We ran hybrid DFT (HSE06) on LiHS in Ama2 and found that its calculated least direct gap is 4.66 eV.